DFT results

We ran r2SCAN meta-GGA on Ti3Si2B2 (P-3m1) and found that its volume is 12.4 Å³/atom. When a (110)-oriented VPt$_{8}$ surface (I4/mmm) is calculated with DFT (PBEsol), the surface energy is 2.07 J/m2.